compound  case  method  remark  result
TiN(001)/amorphous Ta2O5/TiN(001)  N atom (bonded to 1 Ta at 2.11 Å and 5 Ti at 2.12 to 2.18 Å; in the electrode's outer plane) in a stack  PBEsol ΔSCF on r2SCAN geometries  atoms' shifts narrowly missed their lab check; one small model of the interface  N 1s core-electron binding energy (CEBE) from the Fermi level, with one-line calibration to experiment 397.74 eV; E_B(N 1s) − mean E_B(N 1s, electrode interior) 0.36 eV; ΔE_B(N 1s, initial state) relative to the electrode interior mean 0.28 eV; total minus initial-state N 1s core-level shift, both referenced to the mean line inside the electrode 0.08 eV
bare TiN(100) surface  N atom (in C10H24N3W; bonded to C and W, and to Ti of the surface) of the adsorbed product of the step W(NtBu)2(NMe2)2 → W(NtBu)2(NMe2)* + NMe2*, areal coverage of 0.86 per square nanometer  RPBE ΔSCF on r2SCAN+rVV10 geometries  its lab check passed, but had no case like this; the product may have lower forms  E_B(N 1s) (E_F = 0, calibrated to one experimental line) 397.48 eV; ΔBE(N 1s) vs. the substrate peak 0.26 eV